Ca2GaSnN3 in Cm / r2SCAN meta-GGA / energy of formation -0.7 eV/atom
TaRe4C5 in No. 38, (011)-oriented surface / r2SCAN meta-GGA / surface energy 3.3 J/m2
Ba6SrI14 in No. 148, (14-50)-oriented surface / r2SCAN meta-GGA / surface energy 0.2 J/m2
Co3Sn3As4 in No. 15 / r²SCAN+rVV10 / net moment 0.0 μB/atom
CuTaF8 in Cmcm / r²SCAN+rVV10 / energy of formation -2.7 eV/atom
ScCo2Pt in No. 99 / r2SCAN meta-GGA (remark: the magnetic order is undecided) / net moment 0.9 μB/atom
LuCuO3 in No. 33 / r²SCAN+U / net moment 0.0 μB/atom
Sn2MoO7 in P1 / r²SCAN+rVV10 / computed least direct gap 1.94 eV
AgCd2AlS4 in Cmmm / r²SCAN+rVV10 / net moment 0.0 μB/atom
copper molybdate in No. 63 / r²SCAN+U / density 4.84 g/cm³ / energy above competing phases 49 meV/atom
NiGe6 in No. 164 / r2SCAN meta-GGA / density 5.76 g/cm³ / energy above competing phases 48 meV/atom / cohesive energy 4.02 eV/atom / states at Fermi level 0.17 per eV per atom
Sc2Ge2TeF13 in No. 2 / G0W0 from HSE06 / least direct gap by G0W0 from HSE06 0.91 eV / excess of the least direct gap over the band gap by G0W0 from HSE06 0.02 eV